When LuAlTa₂O₈ (space group #3) is calculated with GGA-PBEsol (remark: doubtful: the cell and its end members may not have kept one structure), the LuTaO₄–AlTaO₄ mixing energy (P2/c endmembers as reference) is 50.58 meV/atom.